Computed values

AlW₇ [P4/mmm, no. 123] by EAM (force field) (remark: without LO-TO splitting) → highest phonon wavenumber at q = 0 (without LO–TO splitting) 307 cm-1
Mo3Ru4Ti [I4/mmm] by r2SCAN → density 10.46 g/cm³, average nearest-neighbor distance ⟨dNN⟩ 2.641 Å, lattice parameter along the a axis 4.119 Å, unit-cell edge length c 13.85 Å, first-shell ⟨d⟩ at the Mo site 2.847 Å